First-principles data

## AgLiAu6 (Cmmm)
optB88-vdW results
mean density of states in a window of roughly ±0.4 eV centred on EF: 0.275 states/eV per atom

## Al2InNP2 (Imm2), pressure: 4 GPa
PBEsol results
average volume per atom: 17.5 Å3/atom

## PbCdLi2O4 (I-42m)
r2SCAN results
remark: doubtful: it relaxed to a cell whose proportions differ from the given one's by over 8%
formation energy: -1.50 eV per atom

## HfSn2S3Se3 (R3)
HSE06+D3(BJ) results
calculated Eg^dir: 1.575 eV
mh* (harmonic average over directions): 0.932 m_e

## Cu2CaSiSe4 (I-42m)
PBEsol results
average volume per atom: 22.6 Å3/atom

## La2AsTe (C2/m)
PBEsol results
average volume per atom: 30.6 Å3/atom

## InZr2As (R3m)
PET-OMAD-S (machine-learned potential) results
formation energy: -0.71 eV per atom

## Ti3NbC4 (Pmmm)
r2SCAN results
mean density of states in a window of roughly ±0.2 eV centred on EF: 0.228 states/eV per atom

## InS (R3m), on the lattice of InSe
rev-vdW-DF2 results
calculated Eg: 0.24 eV
measured: unstrained InS (orthorhombic, Pnnm): band gap 1.9 eV

## Al4AsSe3 (I4/mmm)
SevenNet-0 (machine-learned potential) results
Hill shear modulus: 33.89 GPa
Young's modulus (Voigt–Reuss–Hill average): 88.70 GPa
second-order elastic constant C11: 145.6 GPa
second-order elastic constant C12: 47.91 GPa
second-order elastic constant C13: 37.55 GPa
second-order elastic constant C33: 159.0 GPa

## Hf2TaRu (P4/mmm)
WC results
mean density of states in a window of roughly ±0.2 eV centred on EF: 0.893 states/eV per atom
mean Fermi velocity ⟨vF⟩: 4.299 10⁵ m/s

## AlB3N3Sb (R3m), using the AlB3N3As cell parameters
LAK results
mean density of states in a window of roughly ±0.2 eV centred on EF: 0.128 states/eV per atom

## GaMnInF6 (P312), under biaxial strain of -3% in the (0001) plane
PBEsol+U results
maximum spin magnetic moment on a single atom: 4.677 μB

## Zn3TeO2 (Cmc21)
PET-MAD-S 1.6 (machine-learned potential) results
average κL at 300 K: 3.214 W/m-K
orientation-averaged phonon thermal conductivity at 300 K for isotopically pure material: 3.275 W/m-K

## SnCu2Br6 (R-3), pressure: 4 GPa
r2SCAN+D3(BJ) results
average volume per atom: 23.6 Å3/atom

## Sn2SiGe5 (Cm), +1% biaxial strain in the (001) plane
GFN1-xTB (tight binding) results
average volume per atom: 25.9 Å3/atom